Simulation summary

crystal	case	functional	e²qQ/h of ²⁷Al [MHz]	atomic spin population (Voronoi partitioning) [electrons]
wurtzite AlN	Mo at the Al position (Mo<sub>Al</sub>), charge +2, spin 1/2, about Cs symmetry, nucleus: Al with 4 N at 1.86 to 1.96 Å, 3.08 Å from the atom with the most spin, mean of 2 alike	DD-PBE0 on HSE06 geometries	9.83	0.007